Relaxed structures from a DFT study of these cases:
- Al on Ga's site with added H near the interface of amorphous SiO2 on β-Ga2O3(-201)
- Al on Ga's site near the interface of amorphous SiO2 on β-Ga2O3(-201)

They can include metastable forms and reference structures, such as a clean host or a free molecule. Learned potentials proposed many of the starting structures, and made any amorphous part.

A periodic cell (AlGa59HO156Si33, charge +1), relaxed in r2SCAN:
250
Lattice="10.5862 0 0 0.3246 10.5813 0 0 0 27.0751" pbc="T T T"
Ga 4.099 6.84 0.301
Ga 7.998 0.598 0.375
Ga 10.267 2.893 0.639
Ga 1.762 4.766 0.69
O 9.786 1.11 0.847
O 3.515 5.171 0.853
O 5.824 7.176 0.905
O 8.054 9.399 0.901
O 1.426 3.034 1.134
O 8.973 6.538 1.058
O 2.072 0.334 1.23
Ga 6.38 8.842 1.311
O 10.766 8.886 1.272
O 6.95 1.641 1.424
O 3.038 8.001 1.392
O 4.119 2.385 1.485
O 6.3 4.48 1.468
O 5.141 10.114 1.531
O 9.08 3.855 1.592
O 0.843 5.97 1.709
Ga 4.56 4.095 2.218
Ga 0.155 0.082 2.282
Ga 5.321 1.217 2.341
Ga 7.447 3.24 2.311
Ga 6.588 6.11 2.332
Ga 9.039 8.459 2.273
Ga 2.477 2.098 2.411
Ga 1.482 7.548 2.432
Ga 3.526 9.611 2.414
Ga 9.699 5.459 2.539
O 7.203 7.999 2.98
O 0.793 1.522 3.331
O 1.71 9.315 3.336
O 9.529 10.052 3.274
O 2.985 3.679 3.418
O 5.085 5.681 3.398
O 10.045 7.285 3.424
O 3.49 0.746 3.464
O 5.787 2.877 3.463
O 7.96 5.315 3.458
O 6.361 0.109 3.655
O 8.527 2.284 3.68
O 4.53 8.547 3.691
O 10.71 4.39 3.766
O 2.314 6.546 3.813
Ga 8.036 0.602 4.172
Ga 10.229 2.683 4.203
Ga 1.845 4.822 4.237
Ga 4.046 6.875 4.265
Ga 6.195 9.045 4.251
Ga 1.545 9.419 5.222
Ga 3.414 0.937 5.3
Ga 5.596 3.079 5.264
Ga 7.782 5.213 5.292
Ga 9.946 7.311 5.285
O 5.09 1.413 5.894
O 7.278 3.553 5.892
O 9.455 5.656 5.931
O 1.027 7.777 5.884
O 3.211 9.846 5.864
O 0.054 0.032 6.018
O 6.591 6.407 6.028
O 8.738 8.503 6.004
O 7.888 0.705 6.063
O 2.261 2.139 6.093
O 10.091 2.808 6.087
O 4.442 4.257 6.084
O 1.68 4.918 6.112
O 3.859 7.032 6.117
O 6.022 9.161 6.084
Ga 9.401 10.031 7.03
Ga 6.103 0.355 7.112
Ga 0.696 1.557 7.074
Ga 8.303 2.453 7.079
Ga 2.896 3.675 7.107
Ga 10.512 4.54 7.115
Ga 5.062 5.784 7.091
Ga 2.087 6.667 7.09
Ga 7.211 7.915 7.08
Ga 4.238 8.799 7.107
O 9.494 1.206 8.099
O 3.284 5.417 8.127
O 5.468 7.55 8.096
O 2.698 8.195 8.129
O 7.613 9.658 8.088
O 4.862 10.35 8.122
O 6.783 1.864 8.189
O 1.105 3.308 8.167
O 8.956 3.941 8.194
O 0.543 6.075 8.154
O 1.683 0.49 8.328
O 6.097 4.733 8.341
O 8.22 6.847 8.346
O 10.401 8.957 8.285
O 3.92 2.633 8.38
Ga 9.937 7.272 8.831
Ga 3.367 0.96 8.914
Ga 7.782 5.151 8.909
Ga 1.517 9.385 8.858
Ga 5.605 3.065 8.956
Ga 9.339 1.324 9.931
Ga 5.276 7.651 9.926
Ga 7.428 9.81 9.926
Ga 0.953 3.413 10.032
Ga 3.13 5.522 9.972
O 4.819 5.975 10.501
O 9.129 10.241 10.453
O 0.394 1.768 10.607
O 2.628 3.882 10.629
O 6.957 8.117 10.581
O 3.124 1.161 10.744
O 9.77 7.277 10.699
O 4.2 8.909 10.675
O 1.318 9.422 10.704
O 5.969 0.367 10.793
O 5.63 3.25 10.823
O 7.689 5.261 10.794
O 2.034 6.772 10.77
O 10.36 4.562 10.937
O 8.302 2.273 11.286
Al 8.037 6.997 11.604
Ga 10.223 9.149 11.609
Ga 0.502 6.167 11.685
Ga 2.706 8.358 11.746
Ga 5.756 4.926 11.807
Ga 4.592 10.54 11.797
Ga 1.463 0.693 11.905
Ga 6.421 1.847 11.952
Ga 3.534 2.83 12.024
Ga 8.775 4.131 11.983
H 6.176 8.837 12.032
O 8.666 8.558 12.483
O 6.449 6.47 12.633
O 10.368 0.145 12.664
O 2.972 10.012 12.671
O 4.755 1.571 12.758
O 0.725 7.856 12.822
Ga 9.122 1.404 12.942
O 1.931 2.296 12.931
O 4.213 4.431 12.854
O 8.966 5.966 12.923
O 5.862 9.223 12.895
O 1.427 5.146 13.008
O 3.696 7.279 13.01
O 6.975 3.679 13.165
O 7.48 0.699 13.37
O 9.686 3.099 13.355
Ga 3.086 5.69 13.611
Ga 7.647 9.482 13.645
Ga 0.847 3.532 13.747
Ga 5.427 7.526 13.758
Si 8.425 6.566 14.411
Si 0.576 7.885 14.458
O 7.376 7.856 14.577
Si 6.984 3.857 14.827
O 0.88 9.382 14.94
O 1.674 6.85 15.046
O 9.779 7.239 15.025
O 7.79 5.255 15.146
O 4.818 7.266 15.419
O 7.66 2.539 15.501
O 5.497 3.968 15.498
O 0.741 4.194 15.451
O 9.236 0.36 15.608
O 3.149 5.155 15.649
Si 1.51 5.495 15.963
Si 0.481 10.436 16.098
O 1.12 1.156 16.281
Si 8.094 1.259 16.389
O 3.218 2.783 16.409
Si 4.174 4.08 16.41
Si 4.837 8.046 16.796
O 6.836 0.35 16.871
O 3.891 9.386 16.85
O 6.365 8.491 17.164
Si 2.091 2.016 17.291
O 0.946 5.958 17.372
O 0.513 9.549 17.433
O 8.897 1.716 17.699
O 4.469 4.562 17.93
O 4.219 7.131 17.994
Si 6.738 9.811 18.015
O 2.986 1.067 18.217
O 8.075 4.136 18.163
O 1.27 2.974 18.312
Si 3.791 10.129 18.306
O 9.121 6.427 18.675
Si 4.852 5.898 18.813
O 6.453 6.123 18.782
Si 10.742 6.281 18.758
O 5.349 10.158 18.83
Si 8.428 2.723 18.859
Si 0.987 9.213 18.948
O 7.99 9.553 19.013
Si 7.881 5.463 19.082
O 2.577 9.442 19.154
O 0.728 7.668 19.304
O 7.057 2.185 19.544
Si 0.599 3.453 19.726
O 0.514 5.066 19.739
O 9.694 2.832 19.85
O 10.547 10.117 19.83
O 4.288 5.891 20.324
Si 9.001 9.811 20.27
O 7.879 4.978 20.623
O 8.105 0.466 21.112
Si 6.933 1.56 21.051
O 1.391 3.059 21.052
O 5.486 0.881 21.283
O 9.098 8.564 21.299
O 3.309 10.29 21.724
Si 4.377 5.594 21.938
Si 7.288 4.363 22.01
O 7.319 2.745 22.071
Si 4.13 0.824 22.168
O 3.537 2.307 22.165
O 5.724 4.73 22.158
Si 2.327 3.341 22.338
O 3.014 4.804 22.337
O 0.879 8.798 22.531
Si 9.818 8.667 22.76
Si 2.158 9.784 22.82
O 4.503 6.884 22.913
O 8.262 4.936 23.153
O 1.182 0.592 23.299
O 9.275 10.019 23.491
O 9.307 7.36 23.572
O 4.543 0.522 23.7
O 1.462 3.101 23.715
O 3.057 9.196 24.024
Si 8.259 6.231 24.123
O 6.719 6.639 24.252
Si 0.92 1.727 24.395
Si 5.209 7.185 24.378
Si 4.397 9.897 24.649
O 5.521 8.765 24.653
O 9.928 1.607 24.754
Si 8.995 0.248 24.889
O 8.712 5.802 25.599
O 4.267 6.676 25.576
O 7.675 0.727 25.66
O 1.672 1.432 25.818
O 9.92 9.694 25.906
O 4.08 10.469 26.133
O 0.235 7.224 26.314
O 1.8 9.376 26.337
Si 2.256 0.171 26.67
O 10.707 4.631 26.714
Si 0.368 8.778 26.692
Si 9.781 6.039 26.76

A periodic cell (AlGa59HO156Si33, charge +3), relaxed in r2SCAN:
250
Lattice="10.5862 0 0 0.3246 10.5813 0 0 0 27.0751" pbc="T T T"
Ga 4.116 6.802 0.29
Ga 8.013 0.577 0.354
Ga 10.281 2.879 0.614
Ga 1.777 4.748 0.675
O 9.79 1.102 0.848
O 3.525 5.15 0.881
O 5.834 7.148 0.904
O 8.074 9.379 0.892
O 8.998 6.533 1.066
O 2.077 0.324 1.224
O 1.428 3.029 1.153
Ga 6.397 8.817 1.258
O 10.79 8.87 1.268
O 6.972 1.614 1.423
O 3.057 7.974 1.382
O 4.13 2.369 1.475
O 6.316 4.47 1.47
O 5.16 10.087 1.51
O 9.105 3.837 1.598
O 0.87 5.937 1.729
Ga 4.575 4.075 2.209
Ga 0.166 0.07 2.261
Ga 5.333 1.195 2.307
Ga 7.462 3.222 2.285
Ga 6.601 6.099 2.336
Ga 9.055 8.433 2.251
Ga 2.489 2.08 2.398
Ga 1.497 7.534 2.411
Ga 3.537 9.591 2.375
Ga 9.719 5.44 2.529
O 7.214 7.986 2.972
O 0.804 1.498 3.336
O 1.728 9.297 3.326
O 9.541 10.034 3.265
O 3.502 0.721 3.44
O 5.8 2.861 3.449
O 3.009 3.652 3.432
O 5.111 5.662 3.424
O 10.068 7.273 3.418
O 7.982 5.313 3.464
O 6.351 0.113 3.664
O 8.523 2.289 3.692
O 4.52 8.548 3.698
O 10.709 4.391 3.798
O 2.318 6.551 3.832
Ga 8.041 0.593 4.123
Ga 10.239 2.67 4.173
Ga 1.86 4.814 4.2
Ga 4.058 6.867 4.245
Ga 6.198 9.034 4.21
Ga 5.609 3.066 5.234
Ga 1.582 9.395 5.192
Ga 3.42 0.921 5.258
Ga 7.804 5.18 5.282
Ga 9.979 7.288 5.258
O 5.079 1.412 5.895
O 7.273 3.54 5.926
O 1.04 7.779 5.912
O 3.226 9.846 5.894
O 0.089 0.006 6.013
O 7.9 0.683 6.04
O 9.458 5.66 5.962
O 8.771 8.464 6.015
O 2.269 2.124 6.054
O 10.09 2.792 6.078
O 4.475 4.235 6.103
O 1.708 4.917 6.1
O 6.624 6.364 6.074
O 3.896 7.027 6.122
O 6.037 9.135 6.067
Ga 6.116 0.334 7.039
Ga 0.712 1.545 7.029
Ga 7.235 7.884 7.048
Ga 9.433 10.02 6.973
Ga 8.325 2.422 7.064
Ga 2.909 3.65 7.054
Ga 10.531 4.526 7.078
Ga 5.074 5.77 7.087
Ga 2.122 6.652 7.065
Ga 4.273 8.782 7.097
O 7.638 9.627 8.027
O 9.499 1.181 8.098
O 1.129 3.289 8.106
O 3.32 5.417 8.13
O 5.506 7.556 8.141
O 2.734 8.179 8.146
O 6.783 1.807 8.189
O 8.964 3.934 8.197
O 0.579 6.053 8.16
O 4.924 10.319 8.168
O 1.697 0.503 8.318
O 10.391 8.966 8.299
O 3.903 2.615 8.367
O 6.079 4.745 8.402
O 8.223 6.852 8.423
Ga 9.973 7.259 8.771
Ga 1.53 9.39 8.771
Ga 3.389 0.93 8.889
Ga 5.603 3.037 8.875
Ga 7.782 5.13 8.886
Ga 7.477 9.767 9.797
Ga 9.312 1.357 9.93
Ga 1.004 3.385 9.938
Ga 3.159 5.54 9.954
Ga 5.315 7.7 9.961
O 9.116 10.243 10.488
O 0.393 1.782 10.589
O 2.64 3.895 10.6
O 4.816 6.052 10.612
O 1.349 9.439 10.639
O 3.162 1.124 10.74
O 9.787 7.346 10.704
O 7.026 8.123 10.662
O 5.535 3.228 10.762
O 10.401 4.571 10.775
O 2.023 6.767 10.764
O 4.234 8.902 10.781
O 7.611 5.324 10.883
O 6.162 0.169 11.026
O 8.175 2.46 10.951
Al 8.168 6.986 11.44
Ga 10.308 9.216 11.546
Ga 0.521 6.114 11.671
Ga 2.644 8.374 11.68
Ga 8.919 3.959 11.782
Ga 5.748 4.867 11.752
Ga 1.448 0.743 11.871
Ga 6.496 2.016 11.941
Ga 3.565 2.796 11.921
Ga 4.523 10.508 11.945
O 8.659 8.767 12.616
Ga 7.185 9.911 12.597
O 10.389 0.145 12.661
O 4.806 1.585 12.702
O 2.864 10.001 12.689
O 4.214 4.394 12.804
O 9.303 5.697 12.801
O 0.606 7.879 12.804
O 1.973 2.289 12.906
O 1.419 5.104 12.995
O 6.896 3.691 13.114
O 3.377 7.304 13.125
O 7.5 0.903 13.232
O 5.989 6.325 13.156
O 7.294 6.954 13.215
O 9.706 2.981 13.277
O 5.607 9.409 13.269
Ga 9.25 1.224 13.534
H 8.85 8.527 13.546
Ga 3.081 5.575 13.578
Ga 0.853 3.485 13.713
Ga 4.937 7.861 13.845
Si 8.539 6.181 14.152
Si 0.417 7.92 14.425
O 9.403 7.433 14.746
Si 6.867 3.806 14.775
O 0.739 9.391 14.951
O 7.851 5.109 15.089
O 1.308 6.816 15.119
O 0.655 4.135 15.412
O 9.295 0.587 15.468
O 7.534 2.498 15.453
O 5.425 4.048 15.462
O 4.907 7.265 15.504
O 3.052 5.236 15.583
Si 1.387 5.439 15.971
Si 0.491 10.491 16.113
O 1.184 1.149 16.288
Si 8.062 1.308 16.404
O 3.153 2.89 16.367
Si 4.108 4.181 16.391
O 3.946 9.417 16.829
O 6.903 0.327 16.904
Si 4.894 8.082 16.869
O 6.445 8.49 17.16
Si 2.129 2.053 17.309
O 0.895 5.814 17.421
O 0.376 9.627 17.439
O 8.946 1.776 17.642
O 4.405 4.664 17.894
O 4.255 7.22 18.081
Si 6.788 9.795 18.053
O 3.128 1.141 18.157
O 8.095 4.137 18.187
O 1.286 2.962 18.339
Si 3.828 10.175 18.284
O 9.129 6.422 18.737
O 6.455 6.103 18.789
Si 10.746 6.258 18.812
O 5.377 10.127 18.83
Si 8.469 2.724 18.873
Si 4.85 5.935 18.859
Si 0.955 9.251 18.936
O 8.025 9.523 19.046
Si 7.882 5.453 19.125
O 2.537 9.553 19.061
O 0.771 7.679 19.213
O 7.115 2.122 19.522
Si 0.635 3.448 19.772
O 0.539 5.065 19.813
O 9.731 2.814 19.861
O 10.542 10.116 19.869
Si 9.004 9.781 20.329
O 4.288 5.881 20.358
O 7.868 4.954 20.651
Si 6.923 1.537 21.047
O 1.455 3.02 21.061
O 8.064 0.413 21.165
O 5.445 0.917 21.214
O 9.133 8.511 21.315
O 3.3 10.296 21.72
Si 7.279 4.337 22.044
Si 4.376 5.585 21.981
O 7.311 2.721 22.058
Si 4.143 0.804 22.176
O 5.718 4.711 22.188
O 3.546 2.283 22.295
Si 2.338 3.326 22.388
O 3.014 4.793 22.368
O 0.906 8.772 22.542
Si 9.851 8.616 22.782
Si 2.173 9.774 22.835
O 4.513 6.884 22.938
O 8.264 4.892 23.181
O 1.19 0.571 23.334
O 9.285 9.963 23.496
O 9.35 7.303 23.583
O 4.659 0.415 23.652
O 1.417 3.101 23.726
O 3.091 9.184 24.022
Si 8.272 6.201 24.134
O 6.742 6.645 24.234
Si 0.883 1.722 24.4
Si 5.222 7.15 24.411
O 9.887 1.593 24.727
Si 4.427 9.88 24.662
O 5.505 8.713 24.796
Si 8.985 0.218 24.878
O 7.658 0.678 25.649
O 8.705 5.786 25.62
O 4.283 6.568 25.579
O 1.603 1.447 25.847
O 9.941 9.695 25.915
O 4.07 10.547 26.099
O 0.253 7.211 26.314
O 1.825 9.367 26.331
Si 2.247 0.186 26.654
O 10.721 4.621 26.713
Si 0.391 8.768 26.682
Si 9.794 6.03 26.756

A periodic cell (AlGa59HO156Si33, charge +3), relaxed in r2SCAN:
250
Lattice="10.5862 0 0 0.3246 10.5813 0 0 0 27.0751" pbc="T T T"
Ga 8.008 0.587 0.343
Ga 4.106 6.799 0.275
Ga 10.276 2.886 0.605
Ga 1.77 4.754 0.669
O 9.783 1.111 0.844
O 3.516 5.155 0.886
O 5.824 7.149 0.89
O 8.068 9.388 0.881
O 8.992 6.544 1.064
O 2.069 0.337 1.215
O 1.417 3.04 1.16
Ga 6.388 8.82 1.211
O 10.78 8.879 1.26
O 6.967 1.629 1.408
O 3.043 7.98 1.36
O 4.125 2.379 1.466
O 6.313 4.482 1.467
O 5.157 10.09 1.497
O 9.103 3.843 1.597
O 0.86 5.941 1.724
Ga 4.573 4.083 2.206
Ga 9.045 8.436 2.24
Ga 0.155 0.074 2.256
Ga 5.33 1.205 2.287
Ga 7.458 3.23 2.279
Ga 6.596 6.11 2.332
Ga 2.484 2.084 2.392
Ga 1.491 7.539 2.399
Ga 3.522 9.599 2.35
Ga 9.713 5.446 2.525
O 7.201 7.993 2.954
O 0.799 1.5 3.333
O 1.716 9.301 3.315
O 9.53 10.036 3.259
O 3.497 0.723 3.428
O 5.797 2.874 3.442
O 3.008 3.651 3.432
O 5.107 5.67 3.42
O 10.057 7.276 3.415
O 7.979 5.319 3.465
O 6.346 0.138 3.643
O 8.519 2.293 3.689
O 4.494 8.552 3.674
O 10.699 4.403 3.808
O 2.311 6.552 3.819
Ga 8.038 0.598 4.121
Ga 10.236 2.674 4.166
Ga 1.858 4.814 4.192
Ga 4.048 6.872 4.237
Ga 6.167 9.062 4.151
Ga 3.412 0.924 5.247
Ga 5.607 3.067 5.229
Ga 1.567 9.395 5.183
Ga 7.811 5.169 5.282
Ga 9.981 7.278 5.254
O 5.073 1.414 5.884
O 7.275 3.533 5.925
O 1.041 7.77 5.901
O 3.213 9.847 5.876
O 0.076 0.003 6.006
O 7.89 0.676 6.038
O 9.444 5.671 5.997
O 8.769 8.459 6.006
O 6.008 9.163 6.015
O 2.264 2.121 6.052
O 10.089 2.793 6.072
O 4.482 4.235 6.109
O 1.716 4.91 6.092
O 6.627 6.358 6.066
O 3.893 7.027 6.113
Ga 7.178 7.94 6.924
Ga 6.103 0.345 7.041
Ga 0.711 1.536 7.035
Ga 9.429 10.018 6.982
Ga 8.324 2.41 7.059
Ga 2.913 3.643 7.059
Ga 10.546 4.504 7.062
Ga 5.08 5.766 7.096
Ga 2.135 6.645 7.054
Ga 4.242 8.79 7.088
O 7.624 9.601 8.021
O 9.505 1.183 8.086
O 1.133 3.282 8.11
O 3.332 5.415 8.133
O 0.596 6.02 8.138
O 5.508 7.55 8.102
O 2.722 8.178 8.145
O 6.78 1.798 8.193
O 8.978 3.921 8.201
O 4.914 10.313 8.15
O 1.7 0.486 8.314
O 10.402 8.934 8.272
O 3.905 2.598 8.358
O 6.104 4.726 8.407
O 8.215 6.823 8.461
Ga 10.067 7.236 8.809
Ga 1.523 9.389 8.81
Ga 3.385 0.92 8.904
Ga 5.593 3.023 8.894
Ga 7.791 5.008 9.004
H 7.734 7.329 9.21
Ga 7.501 9.795 9.813
Ga 9.338 1.376 9.935
Ga 5.28 7.684 9.931
Ga 1.009 3.383 9.954
Ga 3.166 5.523 9.968
O 7.103 7.987 10.407
O 9.166 10.254 10.412
O 0.428 1.764 10.577
O 2.659 3.871 10.592
O 4.835 6.028 10.596
O 3.192 1.102 10.748
O 9.815 7.265 10.66
O 1.318 9.421 10.667
O 5.56 3.209 10.772
O 10.397 4.546 10.804
O 2.025 6.754 10.752
O 4.238 8.882 10.777
O 7.624 5.341 10.915
O 8.188 2.471 10.954
O 6.197 0.096 11.09
Al 8.228 7.058 11.558
Ga 10.253 9.225 11.615
Ga 0.52 6.112 11.685
Ga 2.628 8.366 11.697
Ga 8.909 3.968 11.844
Ga 5.76 4.856 11.776
Ga 1.462 0.725 11.883
Ga 3.577 2.778 11.938
Ga 6.519 1.97 11.961
Ga 4.574 10.479 11.963
O 8.648 8.644 12.456
O 10.393 0.164 12.671
O 4.823 1.572 12.711
Ga 7.298 9.819 12.71
O 2.892 9.992 12.688
O 4.211 4.386 12.803
O 9.269 5.741 12.815
O 0.61 7.868 12.804
O 1.981 2.279 12.91
O 1.427 5.089 12.986
O 6.917 3.671 13.115
O 3.395 7.291 13.103
O 5.973 6.27 13.204
O 7.527 0.878 13.254
O 9.717 2.983 13.306
O 7.242 6.988 13.265
O 5.642 9.374 13.26
Ga 9.267 1.225 13.581
Ga 3.08 5.575 13.587
Ga 0.868 3.481 13.728
Ga 4.943 7.844 13.854
Si 8.523 6.243 14.187
Si 0.368 7.919 14.427
Si 6.879 3.817 14.78
O 9.429 7.388 14.85
O 0.73 9.391 14.949
O 7.842 5.123 15.085
O 1.336 6.835 15.086
O 0.671 4.148 15.419
O 9.303 0.599 15.49
O 7.546 2.51 15.464
O 5.427 4.044 15.458
O 4.878 7.271 15.519
O 3.058 5.241 15.58
Si 1.388 5.471 15.958
Si 0.5 10.485 16.114
O 1.193 1.147 16.282
Si 8.066 1.32 16.419
O 3.161 2.89 16.365
Si 4.111 4.185 16.386
O 3.93 9.429 16.845
O 6.901 0.343 16.913
Si 4.877 8.094 16.879
O 6.43 8.504 17.158
Si 2.13 2.059 17.303
O 0.893 5.851 17.408
O 0.388 9.634 17.449
O 8.949 1.783 17.66
O 4.409 4.673 17.889
O 4.25 7.23 18.097
Si 6.781 9.805 18.052
O 3.123 1.155 18.168
O 8.11 4.153 18.193
O 1.281 2.971 18.328
Si 3.822 10.19 18.298
O 9.133 6.439 18.75
O 6.457 6.112 18.789
Si 10.75 6.275 18.808
O 5.374 10.14 18.837
Si 8.478 2.74 18.883
Si 4.852 5.94 18.858
Si 0.956 9.262 18.948
O 8.019 9.526 19.042
Si 7.886 5.468 19.128
O 2.536 9.569 19.085
O 0.774 7.691 19.23
O 7.118 2.147 19.529
Si 0.646 3.459 19.764
O 0.551 5.076 19.801
O 9.74 2.829 19.873
O 10.533 10.126 19.875
Si 8.993 9.788 20.326
O 4.293 5.878 20.36
O 7.863 4.967 20.656
Si 6.917 1.554 21.045
O 1.482 3.029 21.046
O 8.041 0.414 21.164
O 5.426 0.959 21.205
O 9.123 8.517 21.313
O 3.289 10.32 21.723
Si 7.277 4.346 22.046
Si 4.377 5.591 21.983
O 7.314 2.73 22.065
Si 4.141 0.817 22.183
O 5.716 4.717 22.202
O 3.536 2.286 22.36
Si 2.332 3.338 22.392
O 3.013 4.802 22.376
O 0.9 8.786 22.54
Si 9.845 8.625 22.775
Si 2.166 9.788 22.834
O 4.513 6.895 22.938
O 8.261 4.903 23.186
O 1.181 0.579 23.35
O 9.275 9.973 23.489
O 4.691 0.382 23.636
O 9.351 7.314 23.585
O 1.383 3.122 23.715
O 3.087 9.191 24.016
Si 8.269 6.215 24.131
O 6.741 6.668 24.233
Si 0.86 1.743 24.396
Si 5.214 7.146 24.415
O 9.864 1.606 24.722
Si 4.42 9.883 24.661
Si 8.97 0.226 24.868
O 5.476 8.703 24.851
O 7.641 0.682 25.641
O 8.698 5.8 25.621
O 4.276 6.534 25.57
O 1.573 1.48 25.852
O 9.926 9.705 25.91
O 3.726 0.005 26.079
O 0.251 7.222 26.312
O 1.812 9.392 26.32
Si 2.229 0.213 26.64
O 10.714 4.63 26.708
Si 0.382 8.782 26.673
Si 9.789 6.042 26.752
